First-principles data

Compound; System; Functional; Remark; Quadrupole coupling C_Q of ¹⁷O [MHz]
a-InGaZnO4 cooled at a rate of 3 × 10¹² K/s; "O atom (bonded to 1 In, 1 Ga and 2 Zn; 2.92 Å from the defect) at an O vacancy (charge +2; the missing O was bonded to 1 In, 1 Ga and 2 Zn; nearest metals Zn at 2.1 Å, Zn at 2.2 Å, Ga at 2.2 Å, In at 2.3 Å and Ga at 2.9 Å)"; LAK on r²SCAN geometries; "such values missed their lab check; a learned potential made the glass"; 2.86